DFT results

Compound & Space group & System & Method & Remark & Result \\
\hline
low-density amorphous InGaZnO$_{4}$ (5.24 g/cm³) & - & Ga atom (with a share of the trapped electrons; neighbours O at 1.86, 1.89 and 1.90 Å; nearest metal In at 2.64 Å; 4.2 Å from the defect) at interstitial H (charge -1; as a hydroxyl; nearest metals Zn at 2.5 Å, Ga at 2.5 Å, In at 2.6 Å, In at 2.7 Å and Zn at 3.0 Å) & r2SCAN ΔSCF & not checked against measurements; a learned potential made the glass; metals trap two of the electrons, and in HSE06 such forms are almost never as stable as charge +1; includes a lasting rearrangement of the glass; without the cell's charged background, about 0.2 eV higher per unit of positive charge & core-level Ga 2p binding-energy shift (relative to its element's mean in the defect-free film) -0.26 eV \\
Si monovacancy near the interface between Si$_{4}$O$_{5}$N$_{2}$ and Si(001) & - & 5.0 Å into the Si from interface 2, at a site bonded to 4 Si & HSE06 & one site in one model; one charge is only metastable; a nearby site is lower; a lower state of another sort isn't counted; this method missed its lab check; includes rebonding & mass-weighted displacement ΔQ between the charge states (+2/0) 11.0 amu^½ Å \\
indium zinc oxide (amorphous, 2 In per 1 Zn) & - & O atom (bonded to 4 In; 2.96 Å from the defect) at an O vacancy holding one H (charge -1; as H on metal; the missing O was bonded to 3 In; nearest metals In at 1.5 Å, In at 2.1 Å, In at 2.4 Å, Zn at 2.4 Å and In at 3.6 Å) & LAK on r2SCAN geometries & such values missed their lab check; a learned potential made the glass; it may ionize in a larger cell; metals trap two of the electrons, and in HSE06 such forms are almost never as stable as charge +1; includes a lasting rearrangement of the glass & quadrupole coupling C_Q of ¹⁷O 1.06 MHz \\
NiCp2 adsorbed on Ni/Si-terminated NiSi(111) precovered with 1.9 (Cp) per nm² & - & 1.54 nm² cell & rev-vdW-DF2 & - & net Bader charge on the adsorbate -1.07 e; work function change on adsorption 0.18 eV; highest harmonic wavenumber of the adsorbate 3156 cm-1 \\
clean Si-Co-Si trilayer-terminated CoSi$_{2}$(111) & - & surface Co atom (bonded to H and 7 Si; 0.6 Å below the adsorbate-free surface's top heavy atom) beside reacted SiH2(NEt2)2 (split into C8H21N2Si (on Co and Si) and H (on Co)), coverage 0.91 per nm² & RPBE ΔSCF on r2SCAN+rVV10 geometries & its lab check passed, but had no case like this; other products may be lower & core-level Co 2p3/2 binding-energy shift (relative to the substrate's own line) 0.01 eV \\
Gd-doped wurtzite GaN with Gd on 8.33% of cation sites & - & (0001) film at +3% biaxial strain, one quasi-random Ga44Gd4N48 cell & r2SCAN+rVV10 & - & effective coordination number of Ga 4.0; mean bond length of Ga 1.980 Å; effective coordination number of Gd 4.1; mean bond length of Gd 2.269 Å; effective coordination number of N 3.8; mean bond length of N 1.989 Å \\
gallium zinc oxide (amorphous, 5 Ga per 1 Zn) & - & O atom (bonded to 2 Ga and 1 Zn at 1.83 to 1.99 Å) (the higher in coupling of 2 such), defect-free, quenched sample 2 & r2SCAN with semicore states & such values missed their lab check; a learned potential made the glass & quadrupole coupling C_Q of ¹⁷O 5.45 MHz \\
monoclinic HfO$_{2}$ & P2$_{1}$/c, No. 14 & H$_{i}$ defect, charge -1, C1 symmetry, local vibrational mode: the highest of 3 & RPBE at r2SCAN's lattice & - & harmonic wavenumber 1528 cm-1 \\
BaPd4B & Pnma & r2SCAN structure, axes b < a < c & HSE06 + Boltzmann transport with a constant relaxation time & the same calculation in r2SCAN missed its lab check on Hall coefficients for a constant mean free path; the mean Hall coefficient's sign depends on the scattering that is assumed; so anisotropic that a polycrystal's value can lie far from the mean & ordinary weak-field Hall coefficient at 295 K (negative if electron-like) (field along a) 9.79 ×10⁻¹⁰ m³/C; ordinary weak-field Hall coefficient at 295 K (negative if electron-like) (field along b) -5.01 ×10⁻¹⁰ m³/C; ordinary weak-field Hall coefficient at 295 K (negative if electron-like) (field along c) -8.60 ×10⁻¹⁰ m³/C; ordinary weak-field Hall coefficient at 295 K (negative if electron-like) (averaged over directions) -1.27 ×10⁻¹⁰ m³/C \\
isolated neutral F–K diatomic system & - & lowest electronic state found, head-on collision, by centre-of-mass energy & scalar-relativistic LDA & not checked against measurements & distance of closest approach (at 1000 eV) 0.3647 Å; distance of closest approach (at 3000 eV) 0.2239 Å \\
TiSi & Pnma, No. 62 & fluorine hopping between interstitial positions & PBEsol on rescaled r2SCAN geometries & not checked against measurements & migration barrier for diffusion in three dimensions (without zero-point energy) 1.55 eV; migration barrier for diffusion in three dimensions (with zero-point energy from r2SCAN) 1.54 eV \\
indium gallium oxide (amorphous, 1 In per 5 Ga) & - & O atom (bonded to 1 In and 2 Ga; 3.52 Å from the defect) at an O vacancy (charge +2; the missing O was bonded to 3 Ga; nearest metals Ga at 1.7 Å, Ga at 2.1 Å, Ga at 2.2 Å, Ga at 2.4 Å and Ga at 3.2 Å) & r²SCAN & such values missed their lab check; a learned potential made the glass & quadrupole coupling C_Q of ¹⁷O -5.04 MHz; field-gradient asymmetry η 0.77 \\